First-principles data

Formula; Space group; Method; Remark; Energy of mixing from La2CoPdC and La2CoAuC in the P4/mmm structure [meV/atom]
La4Co2PdAuC2; No. 139; PET-OMat-S (machine-learned potential); doubtful: the cell and its end members may not have kept one structure; 0.328